Computed values

With r2SCAN, we obtain for Li on Hf's site in monoclinic HfO2 [P21/c] (net spin 1 μB at charge 0 and 0 μB at charge -1) (remark: from an extrapolated curve; such values missed their lab check) a relaxation energy (charge 0, from the geometry of charge -1) of 1.08 eV and a Huang Rhys factor (charge 0, from the geometry of charge -1) of 34.